Within r2SCAN+rVV10, diamond(100)-(2×1):H (one H on each dimer atom) with 4.0 HCl/nm² adsorbed (1.01 nm² cell) (remark: a rebuilt layer, which a real surface needn't reach; from a provisional projection) is found to have a mean H-C ICOHP (added H bonded to 1 C) of -9.25 eV and a mean H-C bond order ICOBI (added H bonded to 1 C) of 0.90.